Calculated properties

With r²SCAN + SOC, we obtain for electrons in cubic CsSnBr3 in Pm-3m (remark: The undoped crystal's own electrons and holes change the coefficient by 10 μV/K or more up to 10¹⁸ per cm³ at 600 K and up to 10¹⁹ at 900 K, and the second set's often at heavier doping and lower temperature too. Those values, of which some even have their sign reversed, hang on the gap, and on giving electrons and holes the same relaxation time. r2SCAN usually makes a gap too narrow. HSE06 gives these bands a gap of 0.34 eV) a maximum power factor divided by relaxation time at room temperature with a Seebeck coefficient magnitude of at least 100 μV/K of 1.6 ×10¹⁰ W/(m K² s) and a maximum power factor divided by relaxation time at 600 K with a Seebeck coefficient magnitude of at least 100 μV/K of 11 ×10¹⁰ W/(m K² s).